Calculated properties

1. LaTa8C8 (space group Cmmm): r2SCAN K_0 167 GPa
2. Ca2DyTaO6 (space group R3): HSE06 (remark: 4f levels left out) calculated minimum direct band gap 6.39 eV
3. Mg7Zn4RuF24 (space group Pmmm), interstitial H: r2SCAN, against HSE06's band edges defect donor level below the conduction band edge 3.18 eV, acceptor level above the VBM 1.59 eV, depth ΔE of the deepest defect level from the closer of E_c and E_v 1.59 eV, defect formation energy of interstitial hydrogen in the +1 charge state for E_F at the top of the valence band 1.47 eV
4. NaLi15O8 (space group F-43m), ion: Li, by: vacancy, directions: 3: a search for hops corrected in HSE06 (with a learned potential, which alone relaxed some or all structures) activation energy for lithium migration in all three dimensions by the vacancy mechanism, calculated with HSE06 0.51 eV
5. Ba3FeN3 (space group P6_3/m): r2SCAN modulus of rigidity (G) 21 GPa, Young's modulus 53 GPa
6. ordered Mg0.75Cd0.25S (space group P-43m): r2SCAN ρ 2.79 g cm⁻³, signed distance to the hull of all other phases (positive above) 24 meV atom⁻¹, E_coh per atom 3.69 eV/atom
7. BiCdO2Br (space group P4mm): r2SCAN+D4 volume 21.2 Å3/atom
8. Co2Ni2Cu5C (space group P3m1): r2SCAN volume 10.9 Å3/atom
9. LiCaMnV2(PO4)3 (space group Cc): r2SCAN+U ρ 3.57 g cm⁻³, signed distance to the hull of all other phases (positive above) 34 meV atom⁻¹
10. TiGeO4 (space group Pmn21): r2SCAN modulus of rigidity (G) 132 GPa, Young's modulus 335 GPa
11. BiPO4(010) surface (space group P2_1/m): r2SCAN+rVV10 E_vac − E_VBM 7.53 eV
12. CsSrSb (space group P4/nmm), (001) surface: r2SCAN+rVV10 semi-local DFT ionization potential (IP) 2.49 eV, electron affinity (semilocal DFT) 0.54 eV